Simulation summary

Fe₂CuS₆ (Pnnm) was studied in PBE, where its enthalpy of formation equals -0.3 eV/atom.

PaO2H (Fm-3m) was studied in r2SCAN, where its enthalpy of formation equals -2.7 eV/atom.

Within r2SCAN, MnWB (P4/m) is found to have a modulus of elasticity in shear of 158 GPa and a Young's modulus of 357 GPa.

Cr₂La₂O₅N (P1) was studied in r2SCAN+rVV10, where its enthalpy of formation equals -2.9 eV/atom.

Sr2Au6Zn3 (R-3c) was studied in r2SCAN, where its total magnetic moment per atom equals 0.0 μB per atom.

Within PBEsol+DMFT at 600 K, CrRuCl6 (R-3) (double counting: following, kelvin: 600) is found to have a share of the density of states projected onto magnetic ions at the poorer edge of that gap of 0.0 %.

Within HSE06, potassium hexafluorophosphate (KPF₆) (R-3) is found to have a calculated smallest valence-to-conduction band separation at the same k-point of 10.08 eV.

Cs3Rb(O2)2 (C2) was studied in HSE06, where its calculated smallest valence-to-conduction band separation at the same k-point equals 3.33 eV.

Within r2SCAN, on the structure from HSEsol, sulvanite copper niobium sulfide is found to have an ε∞ (r2SCAN) of 6.03.

InLuRb₂Br₆ (P2₁) was studied in r2SCAN+rVV10, where its ρ equals 4.39 g cm⁻³, its formation energy with respect to competing phases equals 21 meV per atom and its cohesive energy equals 3.56 eV/atom.

ZnMnF6 (R-3) was studied in r2SCAN+U, where its cell volume per atom equals 12 Å³ per atom.

Within r2SCAN+U, RbFeSe₂O₆ (P6₃mc) is found to have a total magnetic moment per atom of 0.0 μB per atom.

Within r2SCAN, PtNiNb (P4₂nm) is found to have a ρ of 13.09 g cm⁻³, a formation energy with respect to competing phases of 28 meV per atom, a cohesive energy of 6.10 eV/atom and a total density of states (TDOS) at EF of 0.49 per eV per atom.

Within PET-MAD corrected by r2SCAN, by classical dynamics, V₂AlBO₈ (I-4) (temperature: 800) is found to have an average linear thermal expansion coefficient from 300 to 800 K of 1.1 ppm/°C.

YRb₃Br₆ (R3) was studied in an optimally tuned hybrid (PBE-based, with a spin-orbit correction), where its calculated direct–fundamental bandgap difference (optimally tuned hybrid functional) equals 0.00 eV.

Zr₂CrKO₆ (P2/m) was studied in r2SCAN+U, where its ρ equals 3.90 g cm⁻³ and its formation energy with respect to competing phases equals 71 meV per atom.

Within r2SCAN+U, CrNaCs₂F₆ (Fm-3m) is found to have a ρ of 4.61 g cm⁻³ and a formation energy with respect to competing phases of -38 meV per atom.

Within r2SCAN, Re2B3 (P63/mmc) is found to have a ρ of 13.90 g cm⁻³, a formation energy with respect to competing phases of 14 meV per atom, a cohesive energy of 7.14 eV/atom and a total density of states (TDOS) at EF of 0.31 per eV per atom.

VSr₂SiO₆ (Fm-3m) was studied in r2SCAN, where its cell volume per atom equals 11 Å³ per atom.

ZnRuLu₂ (Fm-3m) was studied in PBE, where its ρ equals 10.88 g cm⁻³, its formation energy with respect to competing phases equals -11 meV per atom, its cohesive energy equals 4.44 eV/atom and its total density of states (TDOS) at EF equals 0.64 per eV per atom.

Cr₂Cu₂O₇Cl₂ (C2) (element: Li) was studied in the filling of voids (a learned potential's choice of filling), where its lithium uptake in atoms per formula unit equals 1.

LiCu3ZrS4 (P-43m) was studied in PBE, where its total magnetic moment per atom equals 0.0 μB per atom.

Within r2SCAN+U+rVV10, VNbCs₂Br₆ (P-3m1) is found to have a total magnetic moment per atom of 0.6 μB per atom.

Hg2PuF8 (C2) was studied in r2SCAN, where its ρ equals 8.00 g cm⁻³ and its cohesive energy equals 3.64 eV/atom.